Calculated properties

compound & space group & functional & calculated direct band gap [eV] \\
\hline
BiMnNa & P4/nmm, tetragonal & r2SCAN & 0.891 \\